PBEsol gives the Hf_Nb defect (8-fold site) in Mn5Si3-type pentaniobium trisilicide (5% Hf) a DOS near EF (about ±0.4 eV) of 0.729 states/eV per atom. r2SCAN+SOC gives Ge substituting for Si in MgScAu2Si2 [Amm2] (1 in 8) (remark: doubtful: it includes the strain energy of another functional's geometry) a substitution energy of 0.1 eV. r2SCAN predicts that the (010) surface plane of Pd₂Se₃ [Pbcn, #60] (9.8 Å film) has a surface energy per unit area of 0.6 J/m². HSEsol predicts that the (101̄1) surface plane of Sr₄In₂Ga [R3̄m, #166] (9.5 Å film) has a computed band gap Eg of 0.0 eV. r2SCAN+rVV10 predicts that the (112̄0) surface plane of TiCuAl [P6̄m2, #187] (4.2 Å film) has a surface energy per unit area of 2.1 J/m². r2SCAN gives CuHg2GaTe3S [Cm] a volume per atom of 29 Å^3/atom. rev-vdW-DF2 predicts that the (001) surface plane of PtGaS [P2₁, #4] (8.4 Å film) (remark: doubtful) has an E_vac − EF of 5.1 eV. r2SCAN predicts that the Re_Hf defect in t-hafnia (1 in 16) (remark: doubtful: two programs disagree under PBEsol) has a substitution energy of 8.5 eV. rMS-RPBEl predicts that the (110) surface plane of BaMg [P4/mmm, #123] (12.2 Å film) has a computed band gap Eg of 0.0 eV. r2SCAN gives Ti₄Pd₅Zn [P4/mmm, #123] a DOS near EF (about ±0.4 eV) of 0.978 states/eV per atom. BLYP predicts that the (112̄0) surface plane of PdAuSnBi [P3m1, #156] (6.4 Å film) (remark: doubtful: it includes the strain energy of another functional's geometry) has a surface energy per unit area of 0.5 J/m². HISS gives the neutral Ta_Ti defect in TiTaO₄ [P2₁/c, #14] (36-atom cell) a net magnetic moment of the simulation cell (spin only) of 6.996 μB. r2SCAN+D3(BJ)-ATM predicts that the (010) surface of Cu3O2F2 [P21/c] (12.0 Å film) has an electron affinity of 5.2 eV. r2SCAN+SOC predicts that Ga₄AlP₃As₂ [R3m, #160] has a hole effective mass (harmonic mean over directions) of 0.198 m0. MS-B86bl predicts that the P_Te defect (3-fold site) in Sn₂Te₃ [R3̄m, #166] (1 in 21) (remark: doubtful: it includes the strain energy of another functional's geometry) has a substitution energy of 0.9 eV. PET-OMat-S (machine-learned potential) predicts that the (100) surface plane of Cs₂PbCl₂Br₂ [I4/mmm, #139] (8.4 Å film) has a surface energy per unit area of 0.1 J/m². r2SCAN gives YCuP [P6̄m2, #187] a DOS near EF (about ±0.2 eV) of 0.425 states/eV per atom and a mean Fermi velocity ⟨vF⟩ of 4.736 10⁵ m/s. HSE06 gives the (0001) surface of Ir7Rh2 [P-31m] (13.2 Å film) a DOS near EF (about ±0.2 eV) of 0.769 states/eV per atom. r2SCAN gives a neutral Ga-on-Se antisite (site 2 of 2) in Y4GaTeSe2 [P2/m] (32-atom cell) a DOS near EF (about ±0.4 eV) of 0.346 states/eV per atom. PET-MAD-S 1.6 (machine-learned potential) predicts that CaYSe₂F [P4/nmm, #129] has an E_f of -2.8 eV atom⁻¹. PBEsol predicts that a thin (101)-oriented layer of VCr₄Al (about 8 Å thick, with W for the outermost Cr) has an E_vac − EF of 4.1 eV. BEEF-vdW predicts that the (010) surface plane of Pt₃Ni₄ [Immm, #71] (8.9 Å film) has an E_vac − EF of 5.3 eV. PBEsol gives the (100) surface plane of Sr₂MnTeO₆ [I4/m, #87] (5.6 Å film) (remark: not the ground state) a highest spin magnetic moment among all atomic sites of 2.280 μB. LDA gives the Pb_Sc defect in ScInGaN₃ [P3̄m1, #164] (1 in 8) (remark: doubtful: it includes the strain energy of another functional's geometry) a substitution energy of 7.2 eV. HSE06 predicts that the neutral V_P defect (site 6 of 6) in In₃GaAl₂P₆ [Pm, #6] (24-atom cell, from the pure elements) (remark: doubtful: it includes the strain energy of another functional's geometry) has a formation enthalpy of 4.0 eV. MS0 predicts that the (001) surface plane of Sc₂TiMnSi₂ [P4̄m2, #115] (7.0 Å film) (remark: doubtful: it includes the strain energy of another functional's geometry) has a surface energy per unit area of 1.1 J/m². rVV10 predicts that a 2D sheet of Y₂O₂BrI [P4mm, #99] (2 layers) has an electron affinity of 3.1 eV. HISS gives the (010) surface plane of Mg₃S₂Se [Immm, #71] (7.9 Å film) an electron affinity of 2.4 eV. PBEsol predicts that the (10-10) surface of ScAuIn [P-62m] (17.6 Å film) has a surface energy per unit area of 1.5 J/m². r2SCAN predicts that the neutral V_Sb defect (next to 3 Ga and 1 In) in In₂Ga₃PSb₄ [Cm, #8] (30-atom cell) (remark: doubtful: the moment doesn't fit the electron count, so bands are partly filled on this k-mesh) has a net magnetic moment of the simulation cell (spin only) of 0.556 μB and a highest spin magnetic moment among all atomic sites of 0.061 μB. PBEsol predicts that the Au_V defect in D022 vanadium trialuminide (20% Au) has a DOS near EF (about ±0.4 eV) of 0.400 states/eV per atom. HSE12s gives Rh2Sn3 [P63/mmc] a computed band gap Eg of 0.0 eV.